Simulation summary

## AgAu2O2 (C2/m, No. 12)
SevenNet-l3i5 (machine-learned potential) results
volume: 17.7 Å³ per atom

## F5W (C2/c, No. 15), -1.2% biaxial strain in the (001) plane
r²SCAN+rVV10 results
volume: 12.9 Å³ per atom